Computed values

| Formula | Symmetry | System | Functional | Remark | Result |
|---|---|---|---|---|---|
| InAl6Sb3As4 | C2/m | - | PBEsol | - | elastic Debye temperature 281.6 K |
| GaSiCN | P3m1 | - | r²SCAN | - | shear modulus (Hill average) 152.3 GPa; Young's modulus (Hill average) 368.0 GPa; elastic constant C11 431.1 GPa; elastic constant C12 109.2 GPa; elastic constant C13 74.65 GPa |
| LaMn2Sb2 | P-3m1 | - | HSE06 | - | calculated band gap 0.00 eV |
| Ti4NiCu | P4/mmm | - | PBEsol | - | lowest optical phonon at the zone centre (negative if imaginary) 112.7 cm⁻¹ |
| HfBr4 | P2/c | - | LDA | - | highest zone-centre vibration of the computed cell 261.1 cm⁻¹ |
| BaCa2Bi2 | P-3m1 | - | WC | - | calculated smallest direct gap 1.217 eV |
| alpha-ZnP2 | P43212 | sheared by +4.5% between the [001] and [100] axes | r²SCAN | - | energy relative to the unstrained cell 6.090 meV/atom; shear stress 2.199 GPa |
| Zr2TiAu | P4/mmm | - | PBEsol | without LO-TO splitting | highest zone-center phonon 244 cm-1 |
| PdO2 | P-3m1 | - | rev-vdW-DF2 | - | volume 11.4 Å³/atom |
| TaMo2CrO6 | R3 | - | r2SCAN+rVV10 | doubtful | magnetic moment 0.10 μB/atom |
| K3TaSe3S | Cm | - | r²SCAN | without LO-TO splitting | highest zone-center phonon 431 cm-1 |
| ordered PtS1.75Te0.25 | R3m | - | PBEsol | without LO-TO splitting | highest zone-center phonon 345 cm-1 |